* RuTi [Pm-3m], In on Ru's site: RPBE on r²SCAN geometries (remark: not checked against measurements) solution energy of In relative to bulk In and bulk Ru 2.28 eV
* Re [P63/mmc], Au on Re's site: optB86b-vdW on r²SCAN geometries (remark: not checked against measurements) Au defect formation energy (reference: elemental bulk Au) 0.87 eV
* interstitially incorporated Ir in amorphous Ta2O5, charge state q = 0, lowest-energy site per supercell, averaged over supercells: HSE06 on r²SCAN geometries (remark: not checked against measurements; a learned potential made the glass) solution energy relative to an isolated Ir atom -2.88 eV
* an extra Ti atom in hydrogenated amorphous silicon nitride (SiN:H) with 20% H, charge +4, Fermi level at mid-gap, mean over cells' lowest sites: r²SCAN+rVV10 on r²SCAN geometries (remark: not checked against measurements; the glass is a bond-switching model) E_sol vs. bulk Ti 4.84 eV, solution energy relative to an isolated Ti atom -0.04 eV
* interstitial Y in a-SiOₓ with stoichiometry parameter x = 1.5, charge q = +2, EF − E_VBM = Eg/2, mean of the per-cell minimum-energy sites: HSE06 on r²SCAN geometries (remark: not checked against measurements; the glass is a bond-switching model; the glass settled further in some cells; charge or spin leaves the guest in some cells) solution energy relative to an isolated Y atom -2.53 eV
* hafnium carbide (HfC) [No. 225], fluorine in an interstitial position, energetically most favorable site, F from gaseous F2 dislodges C and takes its place, 6 Hf and 1 C around F, host C moved off regular sites: PBEsol on rescaled r²SCAN geometries (remark: not checked against measurements) E_sol (no ZPE) 0.31 eV, solution energy including r2SCAN zero-point energy 0.33 eV
* ditungsten carbide (W2C) [No. 162], bismuth dopant on a tungsten site, chemical potentials bounded by the elemental phases or spontaneous vacancy formation, competing compounds not considered: optB86b-vdW on r²SCAN geometries (remark: not checked against measurements) Bi impurity formation energy in the W-rich limit, referenced to bulk Bi 5.47 eV, Bi impurity formation energy in the C-rich limit, referenced to bulk Bi 5.39 eV
* Si-rich hydrogenated amorphous silicon nitride (a-SiN:H, 13 at.% H, Si52N56H16 supercell), one triplet O2 molecule, site of lowest insertion energy in one supercell, nearest atom of the unperturbed glass 2.46 Å from its center, tightest contact O–H 2.47 Å: r²SCAN+rVV10 (remark: not checked against measurements; the glass is a bond-switching model; the search can miss sites where the gas takes an electron or reacts) dissolution energy (referenced to the free gas, negative if favorable) -0.19 eV, ZPE correction to the solution energy 0.03 eV
* titanium carbide (TiC) [No. 225], vanadium dopant on a titanium site, chemical potentials bounded by the elemental phases or spontaneous vacancy formation, competing compounds not considered: RPBE on r²SCAN geometries (remark: not checked against measurements) V impurity formation energy in the Ti-rich limit, referenced to bulk V -0.59 eV, V impurity formation energy in the C-rich limit, referenced to bulk V -1.09 eV
* molybdenum monocarbide (MoC) [No. 187], cadmium dopant on a molybdenum site: PBEsol on r²SCAN geometries (remark: not checked against measurements) solution energy of Cd relative to bulk Cd and bulk Mo 5.39 eV
* IrO2 [P42/mnm], interstitial Rh: r2SCAN (remark: not checked against measurements) Rh defect formation energy (reference: elemental bulk Rh) 4.92 eV
* interstitially incorporated Y in amorphous Ru37Ta37N26, inserted into the largest voids, then relaxed, average over sites: r2SCAN (remark: not checked against measurements; a learned potential made the glass) E_sol vs. bulk Y -0.66 eV
* an extra Rh atom in amorphous HfAl2O5, charge +2, Fermi level at mid-gap, mean over cells' lowest sites: r²SCAN+rVV10 on r²SCAN geometries (remark: not checked against measurements; a learned potential made the glass; the glass settled further in some cells) E_sol vs. bulk Rh 2.81 eV, solution energy relative to an isolated Rh atom -2.98 eV
* dinickel silicide (Ni2Si) [No. 62], V_Ni–B complex, B at V_Ni, lowest-energy of the inequivalent Ni sites, CN = 8 Ni, one Si shifted from its own sublattice to an Ni site, E_f of V_Ni included, μ_B from B2H6 releasing H2, μ_Ni from pure Ni: RPBE on rescaled r²SCAN geometries (remark: not checked against measurements) E_sol (no ZPE) 2.72 eV, solution energy including r2SCAN zero-point energy 2.37 eV
* an extra Fe atom in organosilicate glass (SiCOH) with one methyl group to each Si, charge 0, mean over cells' lowest sites: PBEsol on r²SCAN geometries (remark: not checked against measurements; the glass is a bond-switching model) E_sol vs. bulk Fe 4.18 eV, solution energy relative to an isolated Fe atom -1.48 eV
* amorphous SiBCN with 8% H (modelled as Si28B24N54C8H10), one Xe atom, at one cell's lowest site, centred 3.09 Å from the nearest atom of the undisturbed glass, closest contact Xe to H 3.10 Å: rev-vdW-DF2 on r²SCAN+rVV10 geometries (remark: not checked against measurements; the glass is a bond-switching model) dissolution energy (referenced to the free gas, negative if favorable) -0.54 eV
* platinum dialuminide (PtAl2) [No. 225], silver dopant on an aluminum site, chemical potentials bounded by the elemental phases or spontaneous vacancy formation, competing compounds not considered: PBEsol on r²SCAN geometries (remark: not checked against measurements) Ag impurity formation energy in the Pt-rich limit, referenced to bulk Ag 0.28 eV, Ag impurity formation energy in the Al-rich limit, referenced to bulk Ag 1.58 eV
* amorphous organosilicate dielectric (SiCOH) containing one -CH3 group per silicon atom (simulated as Si22C22O33H66), one Kr atom, site of lowest insertion energy in one supercell, nearest atom of the unperturbed glass 2.41 Å from its center, tightest contact Kr–H 2.82 Å: rev-vdW-DF2 on r²SCAN+rVV10 geometries (remark: not checked against measurements; the glass is a bond-switching model) dissolution energy (referenced to the free gas, negative if favorable) -0.14 eV
* AlOs [No. 221], lithium dopant on an osmium site, chemical potentials bounded by the elemental phases or spontaneous vacancy formation, competing compounds not considered: RPBE on r²SCAN geometries (remark: not checked against measurements) Li impurity formation energy in the Os-rich limit, referenced to bulk Li 0.32 eV, Li impurity formation energy in the Al-rich limit, referenced to bulk Li -0.41 eV
* TiSi2 [Fddd], Sb on Ti's site: optB86b-vdW on r²SCAN geometries (remark: not checked against measurements) solution energy of Sb relative to bulk Sb and bulk Ti 5.19 eV
* interstitially incorporated Ca in amorphous La2O3, charge q = +2, EF − E_VBM = Eg/2, mean of the per-cell minimum-energy sites: DD-PBE0 on r²SCAN geometries (remark: not checked against measurements; a learned potential made the glass; the glass settled further in some cells) solution energy relative to an isolated Ca atom -5.61 eV
* titanium aluminide (TiAl) [No. 123], V_Al–Ar complex, Ar adjacent to 4 Ti and 4 Al, E_f(vacancy) included, reference states: Ar gas for the solute, pure Al for the removed atom: PBEsol on rescaled r²SCAN geometries (remark: not checked against measurements; run without spin, though r2SCAN would give the crystal moments) E_sol (no ZPE) 6.27 eV, solution energy including r2SCAN zero-point energy 6.30 eV
* Mo3Al [Pm-3n], interstitial P, most stable site, P next to 3 Mo and 2 Al, host Mo displaced off the lattice sites, P taken from P2 gas: RPBE on rescaled r²SCAN geometries (remark: not checked against measurements) E_sol (no ZPE) 3.37 eV, solution energy including r2SCAN zero-point energy 3.42 eV
* divanadium nitride (V2N) [No. 162], beryllium in an interstitial position: RPBE on r²SCAN geometries (remark: not checked against measurements) Be defect formation energy (reference: elemental bulk Be) 2.52 eV
* purple plague (AuAl2) [No. 225], potassium dopant on a gold site: PBEsol on r²SCAN geometries (remark: not checked against measurements) solution energy of K relative to bulk K and bulk Au 5.29 eV
* WN [Pm-3m], interstitial Cl, most stable site, Cl takes a site of N and pushes that atom out, Cl next to 4 W and 8 N, host N displaced off the lattice sites, Cl taken from Cl2 gas: r2SCAN (remark: not checked against measurements; the lowest interstitial has a host atom off its site, which may take a high barrier to reach; in the undisturbed crystal it would dissolve less, bind to vacancies much more strongly and perhaps move faster) E_sol (no ZPE) 2.99 eV, ZPE-corrected solution energy 3.04 eV
* isolated Ag atom dissolved interstitially in a-C:H (H atomic fraction 36%), charge q = +1, EF − E_VBM = Eg/2, mean of the per-cell minimum-energy sites: r²SCAN+rVV10 on r²SCAN geometries (remark: not checked against measurements; the glass is a bond-switching model) E_sol vs. bulk Ag 2.20 eV, solution energy relative to an isolated Ag atom -0.97 eV
* NbC [Fm-3m], interstitial In: r2SCAN (remark: not checked against measurements; it pushes an atom of C off its site) In defect formation energy (reference: elemental bulk In) 11.07 eV
* amorphous TiSi2O6, one Cl2 molecule, at one cell's lowest site, centred 2.98 Å from the nearest atom of the undisturbed glass, closest contact Cl to O 3.22 Å: PBE0-D3(BJ) on r²SCAN+rVV10 geometries (remark: not checked against measurements; a learned potential made the glass; bonds of the glass change; for the intact gas, which may also react with the glass) dissolution energy (referenced to the free gas, negative if favorable) -0.52 eV
* TiAl3 [I4/mmm], Re on Ti's site, rich limits set by the pure elements or spontaneous vacancies, ignoring other compounds: optB86b-vdW on r²SCAN geometries (remark: not checked against measurements) Re impurity formation energy in the Ti-rich limit, referenced to bulk Re 0.58 eV, Re impurity formation energy in the Al-rich limit, referenced to bulk Re -1.04 eV
* Ti5Si3 [P63/mcm], B trapped at a vacancy of Si, B next to 9 Ti, including the vacancy's formation, B taken from α-rhombohedral B, removed Si referred to the pure element: r2SCAN (remark: not checked against measurements) E_sol (no ZPE) 1.23 eV
* hafnium nitride (HfN) [No. 225], rhodium dopant on a nitrogen site, chemical potentials bounded by the elemental phases or spontaneous vacancy formation, competing compounds not considered: optB86b-vdW on r²SCAN geometries (remark: not checked against measurements) Rh impurity formation energy in the Hf-rich limit, referenced to bulk Rh 2.75 eV, Rh impurity formation energy in the N-rich limit, referenced to bulk Rh 4.41 eV